DFT results

Within HSE06 at r²SCAN's lattice, a pair made of yttrium replacing hafnium and carbon replacing oxygen in HfO2 [Pca21, no. 29] (charge 0, at a 4-fold site of O, C1 symmetry) is found to have a C–O bond length at the defect of 1.440 Å.